DFT results

Crystal; Functional; Remark; Electronic reaction energy [eV]; Reaction free energy with each gas at 1 bar (200 °C) [eV]; Reaction free energy with each gas at 1 bar (300 °C) [eV]; Reaction free energy with each gas at 1 bar (400 °C) [eV]
net ALD reaction MoI4(g) + 4/3 NH3(g) → Mo(s) + 4 HI(g) + 2/3 N2(g); r2SCAN+rVV10//rev-vdW-DF2; this method missed its lab check, putting depositions too far uphill; 2.68; 0.81; 0.52; 0.24